Computed values

compound	theory	remark	hole barrier [eV]
SbTa/a-ZrO2	r2SCAN with HSE06 band edges	a learned potential made the glass; doubtful	3.41
OsTa/a-Al2O3	r2SCAN with HSE06 band edges	a learned potential made the glass; doubtful	4.37
Bi3Ba/a-Al2O3	r2SCAN with HSE06 band edges	a learned potential made the glass; doubtful	4.82
a-Ti0.8Hf0.2O2/4H-SiC heterojunction	r2SCAN with hybrid band edges	a learned potential made the glass	2.02
amorphous Sc1O0.91N0.39 on 4H-SiC	r2SCAN with hybrid band edges	a learned potential made the glass	1.08
monolayer BiOCl on HfN(100)	r2SCAN+rVV10 with HSE06 band edges	this method failed a lab check: a barrier's change between two contacts, against spectra	4.34
Pt3Ta/a-ZrO2	r2SCAN with HSE06 band edges	a learned potential made the glass; doubtful	3.33
Re3Ta on amorphous HfSiO4	r2SCAN with HSE06 band edges	a learned potential made the glass; doubtful	4.50